gas-phase ligand exchange MoOCl4 + Al(N(CH3)2)3 → MoO(N(CH3)2)Cl3 + Al(N(CH3)2)2Cl
functional: PW6B95-D3(BJ)//ωB97X-D3(BJ) (ωB97X-V for some structures)
remark: not checked against measurements
enthalpy of the singlet transition state relative to the separated reactants at 298 K: -97.4 kJ mol⁻¹

gas-phase reaction Ti(OH)$_2$Cl$_2$ + H$_2$O → Ti(OH)$_3$Cl + HCl
functional: ωB97M-V//ωB97X-D3(BJ)
remark: this method missed its lab check on activation energies
enthalpy of the singlet transition state relative to the separated reactants at 298 K: 25.2 kJ mol⁻¹

protonolysis reaction WBr4I(g) + HI(g) → WBr3I2(g) + HBr(g)
functional: PBE0-D3(BJ)//ωB97X-D3(BJ)
remark: the same calculation in ωB97M-V missed its lab check on activation energies; strong spin-orbit coupling is left out
activation enthalpy ΔH‡ at 298 K for the doublet pathway from isolated reactants: 2.1 kJ mol⁻¹

gas-phase reaction Ru(OH)$_2$Cl$_2$ + H$_2$O → Ru(OH)$_3$Cl + HCl
functional: PBE0-D3(BJ)//ωB97X-D3(BJ)
remark: the same calculation in ωB97M-V missed its lab check on activation energies; the saddle lies below the separated products
enthalpy of the singlet transition state relative to the separated reactants at 298 K: -13.9 kJ mol⁻¹